compound  case  method  remark  band position (harmonic approximation) [cm⁻¹]
a-SiO₂ surface at a coverage of 4.1 OH/nm²  band of the O-H stretch of hydrogen-bonded OH bonded to Si (the highest in wavenumber of 3 such; one mode per cell) at the reacting site after the step O-H* + SiMe3(NEt2) → O-SiMe2(NEt2)* + CH4, cell area 1.5 nm²  PBEsol  such values missed their lab check in r2SCAN+rVV10; one small patch, and a learned potential made the glass; the product may have lower forms  3114